Computed values

* SnBeCu2Se4(101) surface [I-4]: r2SCAN+rVV10 surface energy 0.58 J/m2
* HfIn31Te16S32(010) surface [P1]: r2SCAN+rVV10 (remark: may be polar) surface energy 0.54 J/m2
* Re3VZr2(10-12) surface [P63/mmc]: DFT-r2SCAN surface energy 3.05 J/m2
* Ti5Nb2Mo5 [C2/m], (31-3) surface: DFT-r2SCAN surface energy 2.40 J/m2
* In2PtCa(112) surface [Cmcm]: DFT-r2SCAN surface energy 0.90 J/m2
* HgCu4Dy(210) surface [F-43m]: DFT-r2SCAN surface energy 1.59 J/m2
* Au3AlN20O56(101) surface [P-1]: r2SCAN+rVV10 surface energy 0.23 J/m2
* MoTi2C2(20-1) surface [C2/m]: DFT-r2SCAN surface energy 1.82 J/m2
* Bi3InZr5(0001) surface [P63/mcm]: DFT-r2SCAN surface energy 1.22 J/m2
* chalcopyrite cadmium germanium phosphide(103) surface: DFT-r2SCAN surface energy 0.78 J/m2
* Sr3Zr4GeAs8O32(20-1) surface [Cm]: DFT-r2SCAN surface energy 0.43 J/m2
* Pd7Ti3(110) surface [P4/mmm]: DFT-r2SCAN surface energy 1.61 J/m2
* Zn3CuRh2(110) surface [Cmmm]: r2SCAN+rVV10 surface energy 2.15 J/m2
* BiTeSe4 [P2/m], (11-2) surface: r2SCAN+rVV10 (remark: perhaps lowered by a distortion) surface energy 0.25 J/m2
* V6PdGa [Pm-3], (321) surface: DFT-r2SCAN surface energy 2.42 J/m2
* TeSe4 [Cc], (001) surface: r2SCAN+rVV10 (remark: may be polar) surface energy 0.30 J/m2
* GaMg2AsN4(010) surface [Pmn21]: DFT-r2SCAN surface energy 1.45 J/m2
* Zr3Bi [I-4], (110) surface: DFT-r2SCAN surface energy 1.22 J/m2
* Pd2Ca2Sb(021) surface [C2/c]: DFT-r2SCAN surface energy 0.90 J/m2
* NbZnAl2 [P4/mmm], (111) surface: DFT-r2SCAN surface energy 1.26 J/m2
* ThCr2Si2-type Pd2LaAs2(116) surface: DFT-r2SCAN surface energy 0.83 J/m2
* Sc5SbTe5(101) surface [C2/m]: DFT-r2SCAN surface energy 0.42 J/m2
* CuCd8Sb15 [P1], (1-11) surface: r2SCAN+rVV10 surface energy 0.42 J/m2
* WMgLaNaO6(20-1) surface [C2/m]: DFT-r2SCAN surface energy 1.09 J/m2